{"formula": "rhombohedral CaTaN2", "sg": "R-3m", "case": "(11-20) surface, d_slab = 9.4 Å", "xc": "r2SCAN+SOC", "mean density of states in a window of roughly ±0.2 eV centred on EF [states/eV per atom]": 0.232}
{"formula": "tetragonal LaAgGa2Al", "sg": "I-4m2", "case": "(100) surface, d_slab = 8.5 Å", "xc": "SG4", "mean density of states in a window of roughly ±0.2 eV centred on EF [states/eV per atom]": 0.518}
{"formula": "W2Fe3P", "sg": "P63/mmc", "case": "(10-10) surface, 4.1 Å film", "xc": "r2SCAN meta-GGA", "mean density of states in a window of roughly ±0.2 eV centred on EF [states/eV per atom]": 0.873, "spin polarization near the Fermi level [%]": -18.29, "maximum spin magnetic moment on a single atom [μB]": 2.843}
{"formula": "tetragonal TiNbRu2", "sg": "P4/mmm", "case": "(110) surface, d_slab = 10.8 Å", "xc": "DFT (PBEsol)", "remark": "doubtful", "mean density of states in a window of roughly ±0.2 eV centred on EF [states/eV per atom]": 0.809}